DFT results

Q: What does LDA give for N in P42/mnm?
A: The relative energy vs. the P63/mmc polymorph is -15.49 meV/atom.

Q: What does LDA give for CuCaAs in P4/nmm, tetragonal (remark: doubtful: it includes the strain energy of another functional's geometry)?
A: The relative energy vs. the P63/mmc polymorph is 60.25 meV/atom.

Q: What does PET-OMAD-S (machine-learned potential) give for BiCu$_{3}$ in R-3m, rhombohedral?
A: The relative energy vs. the P63/mmc polymorph is -21.15 meV/atom.

Q: What does r2SCAN give for wurtzite HgTe?
A: The relative energy vs. the P63/mmc polymorph is -135.7 meV/atom.

Task: estimate the LDA (VWN) result for Sc$_{2}$AsSb in P4/mmm, tetragonal (remark: doubtful: it includes the strain energy of another functional's geometry).
Answer: relative energy vs. the P63/mmc polymorph 55.65 meV/atom

Q: What does SevenNet-0+D3(BJ) (machine-learned potential) give for TiO$_{2}$ in P6$_{2}$22, hexagonal (initialized in the P3221 phase)?
A: The relative energy vs. the P63/mmc polymorph is -30.80 meV/atom.

Task: estimate the B3PW91 result for CaH$_{2}$ in Fm-3m, cubic (remark: doubtful: it includes the strain energy of another functional's geometry).
Answer: relative energy vs. the P63/mmc polymorph -49.49 meV/atom

Task: estimate the RPA@r2SCAN result for PdTe in F-43m.
Answer: relative energy vs. the P63/mmc polymorph 295.6 meV/atom

Q: What does BLYP give for AlV$_{2}$C in R-3m, rhombohedral (remark: doubtful: it includes the strain energy of another functional's geometry)?
A: The relative energy vs. the P63/mmc polymorph is 79.35 meV/atom.

Task: estimate the HSEsol result for AlZnMg$_{2}$ in P4mm, tetragonal (remark: doubtful: it includes the strain energy of another functional's geometry).
Answer: relative energy vs. the P63/mmc polymorph -34.09 meV/atom

Task: estimate the r2SCAN result for SrCl$_{2}$ in P-3m1, trigonal (remark: doubtful: it includes the strain energy of another functional's geometry).
Answer: relative energy vs. the P63/mmc polymorph -82.20 meV/atom

Task: estimate the PBEsol+SOC result for SnMn$_{3}$ in Fm-3m, cubic (remark: not the ground state; doubtful: it includes the strain energy of another functional's geometry).
Answer: relative energy vs. the P63/mmc polymorph 78.18 meV/atom